Calculated properties

## non-crystalline InGaZnO4, In atom (bonded to 5 O; 2.56 Å from the defect) at interstitial H (charge +1; as a hydroxyl; nearest metals Ga at 2.6 Å, In at 2.6 Å, Zn at 2.6 Å, Zn at 2.9 Å and Ga at 3.2 Å)
r²SCAN results
remark: not checked against measurements; a learned potential made the glass; includes a lasting rearrangement of the glass; without the cell's charged background, about 0.2 eV higher per unit of positive charge; with the core hole its sign may differ
initial-state contribution to the In 1s binding energy shift from the average over In atoms in the defect-free film: -0.08 eV
initial-state In 1s core-level shift (CLS) from the same atom's binding energy in the pristine structure: -0.09 eV

## indium zinc oxide (amorphous, 5 In per 1 Zn), In atom (bonded to 4 O and 1 H; to 5 O without the defect; 1.99 Å from the defect) at an O vacancy holding one H (charge -1; as H on metal; the missing O was bonded to 3 In; nearest metals In at 1.9 Å, In at 2.0 Å, In at 2.4 Å, In at 2.7 Å and Zn at 4.0 Å)
r²SCAN results
remark: not checked against measurements; a learned potential made the glass; the structure isn't a minimum in HSE06; it may ionize in a larger cell; metals trap two of the electrons, and in HSE06 such forms are almost never as stable as charge +1; without the cell's charged background, about 0.2 eV higher per unit of positive charge; with the core hole its sign may differ
initial-state contribution to the In 1s binding energy shift from the average over In atoms in the defect-free film: 0.40 eV
initial-state In 1s core-level shift (CLS) from the same atom's binding energy in the pristine structure: 0.34 eV

## indium gallium oxide (amorphous, 3 In per 1 Ga), In atom (bonded to 4 O; to 5 O without the defect; 2.23 Å from the defect) at an O vacancy (charge 0; the missing O was bonded to 2 In and 1 Ga; nearest metals Ga at 1.6 Å, In at 2.0 Å, In at 2.2 Å, Ga at 3.0 Å and In at 3.5 Å)
r²SCAN results
remark: not checked against measurements; a learned potential made the glass; with the core hole its sign may differ
initial-state contribution to the In 1s binding energy shift from the average over In atoms in the defect-free film: 0.58 eV
initial-state In 1s core-level shift (CLS) from the same atom's binding energy in the pristine structure: 0.42 eV

## a-InGaZnO (In:Ga:Zn = 10:1:1), In atom (bonded to 5 O; 3.22 Å from the defect) at an O vacancy (charge 0; the missing O was bonded to 2 In and 1 Ga; nearest metals Ga at 1.8 Å, In at 2.1 Å, In at 2.6 Å, In at 3.1 Å and In at 3.2 Å)
r²SCAN results
remark: not checked against measurements; a learned potential made the glass; it may ionize in a larger cell; with the core hole its sign may differ
initial-state contribution to the In 1s binding energy shift from the average over In atoms in the defect-free film: 0.15 eV
initial-state In 1s core-level shift (CLS) from the same atom's binding energy in the pristine structure: 0.05 eV

## indium zinc oxide (amorphous, 1 In per 1 Zn), In atom (bonded to 5 O and 1 H; to 6 O without the defect; 2.33 Å from the defect) at an O vacancy holding two H (charge +2; as one H on metal and a hydroxyl; the missing O was bonded to 4 In; nearest metals In at 1.9 Å, In at 2.2 Å, In at 2.3 Å, In at 2.3 Å and Zn at 3.5 Å)
r²SCAN results
remark: not checked against measurements; a learned potential made the glass; without the cell's charged background, about 0.2 eV higher per unit of positive charge; with the core hole its sign may differ
initial-state contribution to the In 1s binding energy shift from the average over In atoms in the defect-free film: 0.46 eV
initial-state In 1s core-level shift (CLS) from the same atom's binding energy in the pristine structure: 0.26 eV

## a-InGaZnO (In:Ga:Zn = 1:1:2), In atom (bonded to 6 O; 3.75 Å from the defect) at an O vacancy holding two H (charge +2; as one H on metal and a hydroxyl; the missing O was bonded to 1 In and 3 Zn; nearest metals Zn at 2.0 Å, Zn at 2.0 Å, In at 2.1 Å, Zn at 2.4 Å and Zn at 3.6 Å)
r²SCAN results
remark: not checked against measurements; a learned potential made the glass; without the cell's charged background, about 0.2 eV higher per unit of positive charge; with the core hole its sign may differ
initial-state contribution to the In 1s binding energy shift from the average over In atoms in the defect-free film: 0.16 eV
initial-state In 1s core-level shift (CLS) from the same atom's binding energy in the pristine structure: 0.13 eV

## a-InGaZnO (In:Ga:Zn = 3:1:2), In atom (bonded to 5 O; 3.70 Å from the defect) at an O vacancy (charge 0; the missing O was bonded to 2 In and 1 Ga; nearest metals In at 1.7 Å, In at 1.9 Å, Ga at 2.3 Å, In at 3.3 Å and In at 3.7 Å)
r²SCAN results
remark: not checked against measurements; a learned potential made the glass; it may ionize in a larger cell; with the core hole its sign may differ
initial-state contribution to the In 1s binding energy shift from the average over In atoms in the defect-free film: -0.06 eV
initial-state In 1s core-level shift (CLS) from the same atom's binding energy in the pristine structure: -0.04 eV

## a-InGaZnO (In:Ga:Zn = 2:1:1), In atom (with a share of the trapped electrons; neighbours O at 2.08, 2.17, 2.18 and 2.22 Å; nearest metal Zn at 2.65 Å; 1.86 Å from the defect) at an O vacancy (charge 0; the missing O was bonded to 3 In and 1 Zn; nearest metals Zn at 1.8 Å, In at 1.9 Å, In at 2.1 Å, In at 2.2 Å and In at 3.6 Å)
r²SCAN results
remark: not checked against measurements; a learned potential made the glass; includes a lasting rearrangement of the glass; with the core hole its sign may differ
initial-state contribution to the In 1s binding energy shift from the average over In atoms in the defect-free film: 0.14 eV
initial-state In 1s core-level shift (CLS) from the same atom's binding energy in the pristine structure: 0.19 eV

## a-InGaZnO (In:Ga:Zn = 5:1:3), In atom (bonded to 6 O; 3.71 Å from the defect) at an O vacancy holding one H (charge +1; as H on metal; the missing O was bonded to 3 In and 1 Zn; nearest metals In at 2.0 Å, In at 2.2 Å, Zn at 2.2 Å, In at 2.7 Å and In at 3.5 Å)
r²SCAN results
remark: not checked against measurements; a learned potential made the glass; without the cell's charged background, about 0.2 eV higher per unit of positive charge; with the core hole its sign may differ
initial-state contribution to the In 1s binding energy shift from the average over In atoms in the defect-free film: -0.14 eV
initial-state In 1s core-level shift (CLS) from the same atom's binding energy in the pristine structure: -0.04 eV

## a-InGaZnO (In:Ga:Zn = 1:2:1), In atom (bonded to 5 O; 3.52 Å from the defect) at interstitial H (charge -1; as a hydroxyl; nearest metals Ga at 2.5 Å, Ga at 2.6 Å, Zn at 2.6 Å, In at 2.8 Å and Ga at 2.8 Å)
r²SCAN results
remark: not checked against measurements; a learned potential made the glass; it may ionize in a larger cell; metals trap two of the electrons, and in HSE06 such forms are almost never as stable as charge +1; without the cell's charged background, about 0.2 eV higher per unit of positive charge; with the core hole its sign may differ
initial-state contribution to the In 1s binding energy shift from the average over In atoms in the defect-free film: 0.05 eV
initial-state In 1s core-level shift (CLS) from the same atom's binding energy in the pristine structure: 0.11 eV

## indium zinc oxide (amorphous, 2 In per 1 Zn), In atom (bonded to 5 O; to 6 O without the defect; 3.79 Å from the defect) at interstitial H (charge -1; as a hydroxyl; nearest metals Zn at 2.5 Å, Zn at 2.6 Å, In at 2.6 Å, In at 2.6 Å and In at 2.8 Å)
r²SCAN results
remark: not checked against measurements; a learned potential made the glass; it may ionize in a larger cell; metals trap two of the electrons, and in HSE06 such forms are almost never as stable as charge +1; includes a lasting rearrangement of the glass; without the cell's charged background, about 0.2 eV higher per unit of positive charge; with the core hole its sign may differ
initial-state contribution to the In 1s binding energy shift from the average over In atoms in the defect-free film: -0.18 eV
initial-state In 1s core-level shift (CLS) from the same atom's binding energy in the pristine structure: -0.30 eV

## a-InGaZnO (In:Ga:Zn = 3:1:1), In atom (bonded to 6 O; 3.19 Å from the defect) at an O vacancy holding one H (charge +1; as H on metal; the missing O was bonded to 1 In and 3 Zn; nearest metals Zn at 2.0 Å, Zn at 2.1 Å, Zn at 2.4 Å, In at 2.5 Å and In at 3.0 Å)
r²SCAN results
remark: not checked against measurements; a learned potential made the glass; without the cell's charged background, about 0.2 eV higher per unit of positive charge; with the core hole its sign may differ
initial-state contribution to the In 1s binding energy shift from the average over In atoms in the defect-free film: 0.17 eV
initial-state In 1s core-level shift (CLS) from the same atom's binding energy in the pristine structure: 0.01 eV